Simulation summary

gas-phase reaction LaF2 → LaF + F by a collision-limit estimate on CCSD(T)//PBE0-D3(BJ) (remark: not checked against measurements) => upper-bound log10 k(p→∞) at 200 °C, with k in s⁻¹ -53.3, upper-bound log10 k(p→∞) at 300 °C, with k in s⁻¹ -41.4, upper-bound log10 k(p→∞) at 400 °C, with k in s⁻¹ -32.9
MnP-type NiSi [Pnma], Au on Ni's site next to a vacancy of Ni, in the lowest form on its migration path by r2SCAN meta-GGA (remark: a rival form or path lies close; not checked against measurements) => lowest principal value of the force dipole tensor (positive when it dilates the crystal) 7.0 eV, P_2, elastic dipole tensor eigenvalue with P_1 ≤ P_2 ≤ P_3 (positive for expansion) 7.1 eV, P_1 (elastic dipole principal values ordered P_1 ≥ P_2 ≥ P_3, positive for dilatation of the crystal) 7.2 eV
alpha-quartz SiO2 [P3221], As on Si's site next to Zr on Si's site, charge +1, atom: Zr with 4 O at 1.92 to 2.02 Å, part of the defect by HSE06 ΔSCF on r2SCAN geometries (remark: such values missed their lab check, which had only other elements) => Zr 3d binding energy minus that of zirconium substituting for silicon in charge state 0 1.16 eV
α-alumina, point defect P(Al), charge +1, spin 1/2, about C3 symmetry, nucleus: Al with 6 O at 1.84 to 1.96 Å, 3.17 Å from the atom with the most spin, mean of 3 alike by HSE06 hybrid DFT (remark: this charge is never the stable one; the isotropic part lacks core polarization) => isotropic component of the aluminum-27 hyperfine interaction 3.57 MHz, axial hyperfine coupling constant b of ²⁷Al with A∥ = a + 2b 0.59 MHz
Cu impurity in a Σ5(001) twist boundary of FCC Rh, 1.38 solute atoms/nm² by RPBE (remark: the same calculation in r2SCAN missed its lab check) => energy change on moving the solute from its most stable bulk Rh site to the most stable segregation site (negative if bound) -0.20 eV
low-density amorphous structure of InGaZnO4 at 5.53 grams per cubic centimetre, O atom (neighbours Ga at 1.84 Å (which has 4 O), In at 2.10 Å (4 O), In at 2.14 Å (4 O); 3.48 Å from the defect) at an O vacancy (charge 0; the missing O was bonded to 3 In and 1 Zn; nearest metals In at 1.7 Å, Zn at 2.0 Å, In at 2.5 Å, In at 2.9 Å and In at 2.9 Å) by r2SCAN ΔSCF (remark: not checked against measurements; a learned potential made the glass) => O 1s core-level shift (CLS) from the mean O binding energy in the pristine film 0.30 eV
Si-N bond breaking in silicon nitride (modeled by the cluster SiF3-NHSiH3) by H2O with assistance from 1,2-ethanediamine in aqueous solution, 3 additional explicit water molecules, 1 M etchant, associative mechanism by ωB97M-V/C-PCM//B3LYP-D4 (remark: this method missed its lab check) => ΔG(separated reactants → adduct Int4) at 25 °C -9.7 kJ mol⁻¹, G(product complex) − G(separated reactants) at 25 °C -69.4 kJ mol⁻¹
amorphous ternary oxide containing indium and gallium in a mole ratio of 3 to 1, O atom (bonded to 2 In and 1 Ga; 3.22 Å from the defect) at interstitial H (charge +1; as a hydroxyl; nearest metals Ga at 2.4 Å, In at 2.5 Å, Ga at 2.5 Å, In at 2.6 Å and In at 3.3 Å) by r2SCAN meta-GGA (remark: not checked against measurements; a learned potential made the glass; without the cell's charged background, about 0.2 eV higher per unit of positive charge; with the core hole its sign may differ) => O 1s XPS binding energy shift (initial-state approximation) referenced to the mean of all O sites in the defect-free film -0.19 eV, defect-induced initial-state shift in the O 1s binding energy of the same atom 0.12 eV
Si–O bond scission in aqueous Si(OH)3-OSi(OH)3, a molecular model of SiO2, by H2O with the aid of NH3, 3 additional explicit water molecules, 1 M etchant, associative mechanism by ωB97M-V/C-PCM//B3LYP-D4 (remark: this method missed its lab check) => overall free-energy barrier ΔG‡ (25 °C, largest climb from the reactants or any earlier minimum) 55.7 kJ mol⁻¹, log10 of the reaction rate per bond in 1/s from the Eyring equation at 25 °C with 1 M etchant 3.0
SiF3I on Si-terminated RhSi(011) (MnP prototype, axes b < a < c) by optB88-vdW//rev-vdW-DF2 (remark: the same calculation in rev-vdW-DF2 missed its lab check on binding energies) => ΔG of adsorption at 200 °C and a pressure of 10 Pa, harmonic adsorbate model 0.69 eV, ΔG of adsorption at 300 °C and a pressure of 10 Pa, harmonic adsorbate model 0.93 eV, ΔG of adsorption at 400 °C and a pressure of 10 Pa, harmonic adsorbate model 1.17 eV
amorphous In2O3, O atom (bonded to 4 In; 3.07 Å from the defect) at an O vacancy holding one H (charge -1; as H on metal; the missing O was bonded to 3 In; nearest metals In at 1.4 Å, In at 1.9 Å, In at 2.3 Å, In at 3.1 Å and In at 3.8 Å) by HSE06 on r2SCAN geometries (remark: such values missed their lab check; a learned potential made the glass; metals trap two of the electrons, and in HSE06 such forms are almost never as stable as charge +1) => ¹⁷O quadrupole coupling constant (C_Q) 2.96 MHz
isolated Al⁰–Sn⁰ atom pair, lowest-energy state found, zero impact parameter, as a function of c.m. collision energy by scalar-relativistic Hartree-Fock (remark: not checked against measurements) => distance of closest approach at 1 eV 2.073 Å, distance of closest approach at 3 eV 1.922 Å, distance of closest approach at 10 eV 1.641 Å, distance of closest approach at 30 eV 1.332 Å, distance of closest approach at 100 eV 1.024 Å, distance of closest approach at 300 eV 0.787 Å